Simulation summary

crystal  system  method  remark  interaction energy (0.25 Å apart) [eV]  interaction energy (0.3 Å apart) [eV]  interaction energy (0.35 Å apart) [eV]  interaction energy (0.4 Å apart) [eV]  interaction energy (0.45 Å apart) [eV]  interaction energy (0.5 Å apart) [eV]
an isolated pair of neutral He and O atoms  lowest electronic state found, relative to the separate atoms  scalar-relativistic PBE0  not checked against measurements  274.9  178.4  117.9  78.90  53.33  36.33